PET-OMat-S (machine-learned potential) gives MgZnO2 [Pmmn] (-0.75% biaxial strain in the (100) plane) an E_strain of 1.160 meV atom⁻¹ and an average in-plane normal stress (+ tensile, − compressive) of -2.468 GPa.

DFT-HSE06 predicts that full-Heusler MnCo2Al (under biaxial strain of +2.4% in the (111) plane) (remark: doubtful) has an E_strain of 10.27 meV atom⁻¹ and an average in-plane normal stress (+ tensile, − compressive) of 5.636 GPa.

DFT-r2SCAN predicts that Al7P2As3Sb2 [R3m, rhombohedral] ((10-10)-plane biaxial strain: +3%, cell clamped out of plane) has an E_strain of 22.21 meV atom⁻¹ and an average in-plane normal stress (+ tensile, − compressive) of 4.644 GPa.

r2SCAN+D3(BJ) predicts that 15R-SiC [R3m] (+1.6% biaxial strain in the (11-20) plane, other dimensions held) has an E_strain of 9.696 meV atom⁻¹ and an average in-plane normal stress (+ tensile, − compressive) of 9.195 GPa.